Computed values

[HSE06 on r²SCAN geometries] underdense amorphous InGaZnO4 of density 5.24 g/cm³, O atom (bonded to 2 In and 2 Ga; 3.15 Å from the defect) at an O vacancy holding two H (charge +2; as one H on metal and a hydroxyl; the missing O was bonded to 2 Ga and 1 Zn; nearest metals Ga at 1.9 Å, Ga at 1.9 Å, Zn at 2.6 Å, In at 3.6 Å and Ga at 3.8 Å) (remark: such values missed their lab check; a learned potential made the glass): quadrupole coupling C_Q of ¹⁷O = 3.36 MHz